Computed values

| Compound | Space group | Case | measured | Functional | Remark | Result |
|---|---|---|---|---|---|---|
| K2SrSnBr6 | R3 | substitutional lead on the tin site, 1 out of 4 | - | r2SCAN | - | calculated maximum gap around the Fermi energy 3.756 eV; calculated energy gap between occupied and unoccupied states 3.756 eV |
| AuPSe4 | P-1 | Te substituting for Se (site 3 of 4), 1 in 24 | - | HSE06+D3(BJ) | - | calculated maximum gap around the Fermi energy 1.393 eV; calculated energy gap between occupied and unoccupied states 1.393 eV |
| zircon LuVO4 | - | substitutional titanium on the lutetium site, 1 out of 6 | undoped LuVO4 (I41/amd): band gap = 3.8 eV (single crystal) | WC | - | calculated maximum gap around the Fermi energy 2.349 eV; calculated energy gap between occupied and unoccupied states 0.248 eV |
| InGa5P3As3 | Pmm2 | neutral oxygen interstitial defect, 24 atoms per supercell | - | HSE06 | - | calculated maximum gap around the Fermi energy 1.752 eV; calculated energy gap between occupied and unoccupied states 1.752 eV |
| ordered Mg0.5Hg0.25Zn0.25S | I-42m | substitutional antimony on the zinc site, 1 out of 5 | - | HSEsol | - | calculated maximum gap around the Fermi energy 1.793 eV; maximum local spin moment 0.055 Bohr magnetons |
| SiWO5 | C2/c | substitutional gallium on the silicon site, 1 out of 4 | - | HISS | doubtful | calculated maximum gap around the Fermi energy 4.306 eV |
| InGa2Al3Sb6 | Pm | - | - | PBEsol | - | calculated maximum gap around the Fermi energy 0.556 eV; calculated energy gap between occupied and unoccupied states 0.556 eV |
| Cd2SnSi2O8 | C2/m | F substituting for O (site 2 of 4), 1 in 16 | - | vdW-DF2 | - | calculated maximum gap around the Fermi energy 0.664 eV; calculated energy gap between occupied and unoccupied states 0.000 eV |
| Rb2NaLiTe2 | P-4m2 | - | - | TPSS | - | calculated maximum gap around the Fermi energy 2.423 eV; calculated energy gap between occupied and unoccupied states 2.423 eV |
| Mg4CdZn3O8 | P3m1 | Al substituting for Zn (site 2 of 3), 1 in 12 | - | HSE06 | - | calculated maximum gap around the Fermi energy 1.672 eV; calculated energy gap between occupied and unoccupied states 0.000 eV |
| K2HgSiTe4 | I-42m | - | - | vdW-DF-cx | - | calculated maximum gap around the Fermi energy 0.948 eV; calculated energy gap between occupied and unoccupied states 0.948 eV |
| Al7P3As4 | R3m | - | - | HSE12s | - | calculated maximum gap around the Fermi energy 2.010 eV; calculated energy gap between occupied and unoccupied states 2.010 eV |
| CsAgAu2Se2 | C2/m | - | - | HSE06 | - | calculated maximum gap around the Fermi energy 2.338 eV; calculated energy gap between occupied and unoccupied states 2.338 eV |
| double perovskite MgLa2GeO6 | - | substitutional yttrium on the lanthanum site, 1 out of 8 | - | GW (G₀W₀@r²SCAN) | - | calculated maximum gap around the Fermi energy 7.295 eV; calculated energy gap between occupied and unoccupied states 7.295 eV |
| ordered Si0.5Ge0.2Sn0.3 | Imm2 | substitutional sulfur on the germanium site (next to 4 Sn), 1 out of 6 | - | HSE06 | - | calculated maximum gap around the Fermi energy 0.828 eV; calculated energy gap between occupied and unoccupied states 0.828 eV |
| wurtzite ZnS | P63mc | - | band gap = 3.91 eV (2H, 2 K, gap at Gamma) | LMBJ | - | calculated maximum gap around the Fermi energy 3.856 eV; calculated energy gap between occupied and unoccupied states 3.856 eV |